First-principles data

MgMo2Si2 in P4/mbm, (110) surface
functional: DFT-r2SCAN
surface energy σ: 2.2 J/m²

thortveitite-type In2Ge2O7
functional: DFT-r2SCAN
magnetic moment: 0.0 μ_B/atom

BaSrHf2O6 in P4/mmm
functional: DFT-r2SCAN
shear modulus: 107 GPa
Young's modulus (Y): 266 GPa

Ba4CuNiTi2O12 in #8, compare: mixture
functional: PBEsol against the same mixture relaxed again
formation energy with respect to competing phases (PBEsol): 35 meV/atom

Li4NiHfO6 in #5
functional: DFT-r2SCAN
average volume per atom: 9 Å^3/atom

CaP2O6N2H6 in #14
functional: r²SCAN+rVV10
magnetic moment: 0.0 μ_B/atom

HfAs2O5 in #60
functional: DFT-r2SCAN
E_form: -2.1 eV per atom

Ba2GaTaO6 in #225
functional: evGW0
calculated bandgap: 6.2 eV

MgIn10Se8S8 in R-3m
functional: r²SCAN+rVV10
average volume per atom: 25 Å^3/atom

SrMgIr in P4/nmm
functional: r²SCAN+rVV10
average volume per atom: 23 Å^3/atom

Mo6Ru3PtN2 in #187
functional: DFT-r2SCAN
magnetic moment: 0.0 μ_B/atom

Tm15Co20Ni13 in #216
functional: DFT-r2SCAN
remark: 4f moments left out
largest atomic magnetic moment: 1.75 μB
spontaneous magnetization: 0.41 T
modulus of the electron spin polarization P(EF): 55 %
energy gain of the FM state over the most stable alternative spin configuration: 15 meV per magnetic atom